DFT (r2SCAN) predicts that AlAs2Ga2P(010) surface (space group Imm2, #44) (17.8 Å thick) has a theoretical smallest direct gap of 1.816 eV.

r2SCAN+D3(BJ) gives GaNaSi(11-20) surface (space group P6_3/mmc, #194) (8.2 Å thick) a theoretical smallest direct gap of 0.580 eV.

r2SCAN+rVV10 gives Al4As3GaP2(100) surface (space group I-4m2, #119) (4.0 Å thick) a theoretical smallest direct gap of 2.332 eV.

In the lab, bulk PbTe (rocksalt, Fm-3m) shows a smallest direct gap of 0.32 eV (300 K). optB88-vdW predicts that lead telluride(11-20) surface (space group P6_3/mmc, #194) (13.5 Å thick) has a theoretical smallest direct gap of 0.817 eV.